{"formula": "PbHg3TeSe3", "sg": "Cm", "xc": "PBEsol", "average distance from the Pb site to its 4 nearest neighbors [Å]": 2.977}
{"formula": "Pb2HgSe2Te", "sg": "Cm", "xc": "PBEsol", "average distance from the Pb site to its 4 nearest neighbors [Å]": 3.042}